Computed values

Formula & Functional & Result \\
\hline
LaPd3 on c-BN(001) & r²SCAN & specific interfacial energy 3.79 J/m2 \\
Fm-3m NiSi2(110) on Fm-3m GeTe(100) & r2SCAN+rVV10 & minimum interfacial distance 2.40 Å; interface dipole (ID) 0.29 eV \\